Calculated properties

When substitutional S on the C site at the C-core 90° Shockley partial in cubic silicon carbide (F-43m) (Burgers vector 1/6⟨112⟩, line along ⟨110⟩, glide plane (111), core structure: glide set, with the double-period reconstruction, one defect per 12.3 Å of line) is calculated with HSE06 on r2SCAN geometries (remark: the same calculation in r2SCAN missed its lab check in Si), the Eb to the dislocation (q = +2, Eb > 0 attractive) is 0.91 eV.
When undissociated screw dislocation with interstitial Ni at its core, in cubic gallium phosphide (F-43m) (Burgers vector 1/2⟨110⟩, line along ⟨110⟩, core structure: glide set, reconstructed with a double period, one defect per 15.4 Å of line) is calculated with HSE06 on r2SCAN geometries (remark: the same calculation in r2SCAN missed its lab check in Si), the Eb to the dislocation (q = 0, Eb > 0 attractive) is 1.22 eV.
We ran r2SCAN on Pd on an interstitial site at the Shockley partial with a 90° angle between Burgers vector and dislocation line in cubic silicon (Fd-3m) (Burgers vector 1/6⟨112⟩, line along ⟨110⟩, glide plane (111), core structure: glide set, with the single-period reconstruction, one defect per 15.4 Å of line) (remark: this method missed its lab check; the clean core has a lower form, which was corrected for) and found that its Eb to the dislocation (q = 0, Eb > 0 attractive) is 0.85 eV.
When Li interstitial at the Ga-core Lomer dislocation in cubic gallium arsenide (F-43m) (Burgers vector 1/2⟨110⟩, line along ⟨110⟩, glide plane (001), core structure: 5/7 ring, one defect per 16.0 Å of line) is calculated with r2SCAN (remark: this method missed its lab check in Si; the clean dislocation would itself be charged; includes the potential of a charged line, which depends on the cell; the crystal between the cell's cores is strongly sheared), the Eb to the dislocation (q = +1, Eb > 0 attractive) is 0.68 eV.
We ran RPBE on PBEsol geometries on Pd on Ta's site at the 1/2⟨111⟩ screw dislocation in Ta (Im-3m) (Burgers vector 1/2⟨111⟩, line along ⟨111⟩, one defect per 8.5 Å of line) (remark: the same calculation in r2SCAN missed its lab check; only the best place tried, as it's hardly bound or is repelled) and found that its defect–dislocation interaction energy, with attraction counted as positive is -0.04 eV.
We ran r2SCAN on beryllium replacing indium at the phosphorus core of the Lomer edge dislocation in cubic indium phosphide (F-43m) (Burgers vector 1/2⟨110⟩, line along ⟨110⟩, glide plane (001), core structure: 5/7 ring, one defect per 16.7 Å of line) (remark: this method missed its lab check in Si; includes the potential of a charged line, which depends on the cell; the crystal between the cell's cores is strongly sheared) and found that its defect–dislocation binding energy at EF = EV + 0.37 eV, positive for attraction is 0.88 eV and its defect–dislocation binding energy at EF = EV + 0.61 eV, positive for attraction is 0.88 eV.
We ran r2SCAN on C interstitial at the Lomer dislocation in cubic germanium (Fd-3m) (Burgers vector 1/2⟨110⟩, line along ⟨110⟩, glide plane (001), core structure: 5/7 ring, one defect per 16.1 Å of line) (remark: this method missed its lab check in Si; may be much too strong, as the cell's other dislocations add to the shear; the crystal between the cell's cores is strongly sheared) and found that its Eb to the dislocation (q = 0, Eb > 0 attractive) is 1.72 eV.